Crystal, Case, Method, Ground-state partial charge on C from Bader analysis [e], "Bader atomic charge q(C) in the core-hole final state, hole charge counted [e]", Adsorbate's uptake of Bader electrons in response to core ionisation (overstates the charge transfer)
"(2×2)-O/Ru(0001) (0.25 ML, hcp hollow)", "C atom (bonded to 2 H, N and C; C-N 1.47 Å, C-C 1.52 Å) of intact adsorbed Hf(NEtMe)4, adsorbate coverage of 0.57 per nm²", r²SCAN on r²SCAN+rVV10 geometries, 0.31, -0.74, 0.51